- SiMe2(NMe2)2 adsorbed on amorphous SiO2 with 2.1 OSiMe3 and 2.1 OH per nm², coverage 0.69 per nm², intact: r2SCAN+rVV10 (remark: one small patch, and a learned potential made the glass; the surface is metastable, as it has a lower form) shortest hydrogen bond donated by surface O-H groups, H···N distance 1.57 angstrom, largest Si-N bond length change upon adsorption 0.071 angstrom, largest C-N bond length change upon adsorption 0.025 angstrom, largest Si-C bond length change upon adsorption -0.016 angstrom